Computed values

At the HSE06 ΔSCF on r2SCAN+rVV10 geometries level, a Hf atom (in HfI3; bonded to 3 I, and to O of the surface) of reacted HfI4 (split into HfI3 (on O) and I (on Si)) on amorphous SiO2 surface at a coverage of 4.1 Si-CH3 groups per nm² (adsorption density 0.69 nm⁻²) (remark: not checked against measurements; one small patch, and a learned potential made the glass; other products may be lower; less sure for a transition metal in a compound) shows a Hf 4f7/2 XPS peak shift in binding energy, referenced to Hf with 4 bonded I neighbours in HfI4 vapour of -1.18 eV. According to HSE06//r2SCAN+rVV10, surface-hydroxylated bixbyite In2O3(111) (3.4 × 10¹⁴ bridging OH/cm²) after HCl uptake of 4.5 × 10¹⁴ cm⁻² (1.78 nm^2 surface supercell) (remark: a rebuilt layer, which a real surface needn't reach) has a vacuum level offset between the modified and unmodified surfaces (modified minus unmodified), referenced to the bulk-like region of the slab of 2.22 eV. According to r2SCAN on HSE06 geometries, a N monovacancy paired with O replacing N in 2H-aluminum nitride (charge +1, spin 1/2, about Cs symmetry, nucleus: Al with 2 N at 1.88 Å and 1 O at 1.99 Å, with the most spin) has a quadrupole coupling constant C_Q(²⁷Al) of 14.8 MHz and a spin-up minus spin-down electron count in the atom's Voronoi cell of 0.229 electrons. At the r2SCAN-D4//ωB97X-D3(BJ) level, gaseous NbOCl3 (name: trichlorooxoniobium) (remark: not checked against measurements) shows a vertical ionisation energy (VIE) of 11.41 eV, an AIE of 11.31 eV, a vertical EA of 1.43 eV, an adiabatic electron affinity (AEA) of 2.00 eV and a negative-ion vertical detachment energy of 2.41 eV.